Calculated properties

GeHfSi3TiZr2 (space group Pm, monoclinic)
functional: PET-OMAD-S (machine-learned potential)
E_form: -0.90 eV/atom

S4Se2Sn2Ti (space group Cm, monoclinic)
functional: PBE+D3(BJ)
E_form: -0.69 eV/atom

(0 0 1) Ruddlesden-Popper Ba2O4Pb surface, film 6.7 angstroms in thickness
functional: HSE06@PBE
ionization energy: 4.65 eV

HfSn3S4Se4 (space group Pm), sheet, 1 layer
functional: PET-OMat-S+D3(BJ) (machine-learned potential)
E_form: -0.61 eV/atom

zinc-blende SiGe (space group F-43m)
functional: DFT (r2SCAN)
K0: 84 GPa

HfSnSi2O8 (space group I-4)
functional: DFT (r2SCAN)
density: 6.870 g/cm3
mean nearest-neighbour distance: 1.728 Å
a-axis lattice constant: 4.691 Å
lattice parameter c: 10.58 Å
average distance between Si and its 4 nearest neighbours: 1.653 Å

S4VW (space group P-6m2, hexagonal), Ta(W), 1-in-4 replacement
functional: PBE+D3(BJ)
a-axis lattice constant: 3.171 Å
lattice parameter c: 11.81 Å
avg. dopant–NN distance (6 neighbors): 2.435 Å
ΔV/V (per-atom volumes): 1.173 %

(11-20) C3NZr4 surface (space group R-3m, rhombohedral), film 5.0 angstroms in thickness
functional: DFT (LDA)
work function Φ: 3.76 eV